First-principles data

Crystal & System & Functional & Remark & Reaction energy without zero-point or thermal corrections [eV] & Gibbs free energy change at 200 °C for gaseous reactants and products each at 1 bar [eV] & Gibbs free energy change at 300 °C for gaseous reactants and products each at 1 bar [eV] & Gibbs free energy change at 400 °C for gaseous reactants and products each at 1 bar [eV] \\
\hline
reaction Ru(cymene)(tmm)(g) + 9 H2(g) + 3 NH3(g) → Ru(s) + 3 HCN(g) + 11 CH4(g) & cymene: p-cymene, tmm: trimethylenemethane & optB88-vdW//rev-vdW-DF2 & this method missed its lab check, putting depositions too far uphill & -5.02 & -5.79 & -6.12 & -6.42 \\
reaction Mo(C6H6)(CO)3(g) + 3/4 CH3CH(CH3)OH(g) → Mo(s) + 5/4 C6H6(g) + 3/4 CH3C(CH3)O(g) + 3/2 CO2(g) & - & optB88-vdW//rev-vdW-DF2 & this method missed its lab check, putting depositions too far uphill & -0.72 & -1.82 & -2.04 & -2.25 \\